Task: estimate the r²SCAN result for NbAu3 (P4/mmm).
Answer: formation energy -0.12 eV/atom

Q: What does r²SCAN+rVV10 give for rhombohedral CaHf(BO3)2 (#148)?
A: The formation energy is -3.24 eV/atom.

Q: What does GGA-PBEsol give for rhombohedral In3Se4 (#166)?
A: The formation energy is -0.50 eV/atom.

Task: estimate the r²SCAN result for spodumene (LiAlSi2O6).
Answer: formation energy -3.03 eV/atom
Measurements on LiAlSi2O6 (C2/c) find a formation enthalpy of -3055 kJ/mol (α-spodumene).

Q: What does r²SCAN+rVV10 give for Li4CrO5 (P-1)?
A: The formation energy is -2.09 eV/atom.

Task: estimate the r²SCAN result for orthorhombic BaPd2Bi (#62).
Answer: formation energy -0.68 eV/atom

Task: estimate the r²SCAN result for monoclinic Ca3CuAg (#11).
Answer: formation energy -0.17 eV/atom

Q: What does r²SCAN give for rhombohedral In7Te10 (#155)?
A: The formation energy is -0.46 eV/atom.

Task: estimate the r²SCAN result for tetragonal UNiAs2 (#129).
Answer: formation energy -0.77 eV/atom

Q: What does r²SCAN give for orthorhombic HfZn (#63)?
A: The formation energy is -0.22 eV/atom.

Task: estimate the r²SCAN result for hexagonal Ca3Cu8Sn4 (#186).
Answer: formation energy -0.31 eV/atom

Task: estimate the r²SCAN result for orthorhombic Fe14AlGe (#65).
Answer: formation energy -0.05 eV/atom

Q: What does r²SCAN give for orthorhombic BiMg2O2(AsO4) (#63)?
A: The formation energy is -2.08 eV/atom.

Q: What does vdW-DF-cx give for trigonal Ta2CTe2 (#156)?
A: The formation energy is -0.51 eV/atom.

Q: What does GGA-PBEsol give for WFeP (Pnma)?
A: The formation energy is -0.57 eV/atom.

Task: estimate the r²SCAN result for orthorhombic ScAsTe (#62).
Answer: formation energy -1.10 eV/atom

Task: estimate the r²SCAN+rVV10 result for tetragonal LaSc4Au5 (#123).
Answer: formation energy -0.84 eV/atom

Q: What does r²SCAN+rVV10 give for rocksalt barium sulphide?
A: The formation energy is -2.45 eV/atom.
In the lab, it shows a formation enthalpy of -440 kJ/mol (NaCl type (B1), 298 K).

Task: estimate the r²SCAN result for SrY15Pt16P16 (Fmm2).
Answer: formation energy -1.49 eV/atom

Q: What does GGA-PBEsol give for hexagonal Zr5RuSb3 (#193)?
A: The formation energy is -0.70 eV/atom.

Q: What does r²SCANh give for monoclinic Sr8GaHf7N16 (#12) (spin polarization neglected)?
A: The formation energy is -1.39 eV/atom.

Q: What does r²SCAN give for face-centered cubic terbium metal (spin polarization neglected)?
A: The formation energy is 0.02 eV/atom.

Task: estimate the r²SCAN result for rhombohedral Fe2Co2Al (#166).
Answer: formation energy -0.30 eV/atom

Task: estimate the DFT-LDA result for α-silver(I) sulfide.
Answer: formation energy -0.01 eV/atom
In the lab, it shows a formation enthalpy of -32.6 kJ/mol (α, orthorhombic, 298 K).